Computed values

HSE run on SnS in Pnma, #62 finished: calculated energy gap = 0.5 eV; vs lab value: band gap 1.08 eV (orthorhombic, single crystal, 300 K, indirect, optical absorption)
r²SCAN run on BiPaO4 in Pnna, #52 finished: net magnetization = 0.0 μB per atom
GGA-PBE run on ThRuC in P4_2/mmc, #131 finished: calculated density = 10.56 g/cc, energy relative to competing phases = 71 meV atom⁻¹, E_coh = 7.25 eV per atom, DOS at the Fermi level = 0.61 per eV per atom
r²SCAN run on Yb2OF2 in P-3m1, #164 finished: calculated energy gap = 0.0 eV
r²SCAN run on NaLuHg2O4 in C2/c, #15 finished: heat of formation = -1.8 eV per atom
r2SCAN, from the optical spectrum run on LiAuIn4 in I4/mcm, #140 finished: Drude plasma energy ħω_p = 5.41 eV
r²SCAN run on Cu3Tl3In2Ga8 in P4/mmm, #123, no spin finished: heat of formation = 0.0 eV per atom
r2SCAN, from the Fermi surface run on Pa14Ni8Cu42Al in P-6 finished: mean plasma energy ħω_p = 0.92 eV